Computed values

| Compound | Symmetry | Theory | rms atomic displacement of samarium per Cartesian direction at 298 K [angstrom] | rms atomic displacement of antimony per Cartesian direction at 298 K [angstrom] | rms atomic displacement of oxygen per Cartesian direction at 298 K [angstrom] |
|---|---|---|---|---|---|
| Sm3SbO3 | C2/m | DFT-r2SCAN | 0.077 | 0.085 | 0.088 |